Calculated properties

r²SCAN shifted to the HSE06 gap predicts that Pb(SCN)Cl (space group Pnma, #62) has an a-axis refractive index at 589 nm of 2.62, a n$_{b}$(589 nm) of 2.13 and a n$_{c}$(589 nm) of 2.25.